Computed values

formula & case & method & remark & solution energy (taking up monoclinic ZrO2 and giving off monoclinic HfO2) [eV per Zr] & vacuum-level step change ΔΔE_vac (doped minus undoped, dopant side minus opposite side) [eV] \\
\hline
unsupported (1̄11) nanosheet comprising 6 cationic layers of m-HfO₂ (P21/c) & bare, doped with 1 Zr for Hf per 44 Å² cell, dopants in the second cation layer & LDA on r2SCAN+rVV10 geometries & not checked against measurements & -0.009 & -0.02 \\